Simulation summary

Mn3Al3SiGe2 [Fmm2]; hybrid DFT (HSE06) (remark: doubtful: it includes the strain energy of another functional's geometry); formation energy referenced to the I4mm phases of MnAlSi and MnAlGe 8.011 meV atom⁻¹